First-principles data

compound & symmetry & theory & remark & result \\
\hline
KN3 & R-3m & GGA-PBEsol & - & hole mass (harmonic mean over directions) 2.176 m_e; shear modulus (Hill average) 4.39 GPa; Young's modulus (Hill average) 12.21 GPa; elastic constant C11 22.28 GPa; elastic constant C12 10.64 GPa \\
Cu3PO4 & P-3m1 & SG4 & doubtful & hole mass (harmonic mean over directions) 2.412 m_e \\
MgIn2SeSTe2 & P1 & TASK & doubtful & hole mass (harmonic mean over directions) 0.408 m_e \\
Cd2HgZnSe4 & I-4 & r²SCAN & - & hole mass (harmonic mean over directions) 0.176 m_e; highest zone-centre vibration of the computed cell 201.5 cm⁻¹; energy of mixing from Hg3ZnSe4 and Cd3ZnSe4 in the I-42m structure 1.774 meV/atom \\